Simulation summary

crystal  system  functional  remark  ⁷¹Ga quadrupole coupling C_Q (eQV_zz/h) [MHz]  electric field gradient asymmetry parameter
a-InGaZnO4 at a low density of 5.53 g/cm³  Ga atom (neighbours O at 1.84, 1.86 and 1.89 Å; H at 1.65 Å; nearest metal Zn at 2.86 Å; 1.65 Å from the defect) at an O vacancy holding two H (charge 0; as two H on metals; the missing O was bonded to 1 In and 2 Ga; nearest metals Ga at 1.6 Å, In at 2.2 Å, Ga at 2.5 Å, Zn at 2.9 Å and Ga at 3.6 Å)  r2SCAN  such values missed their lab check; a learned potential made the glass  -9.3  0.65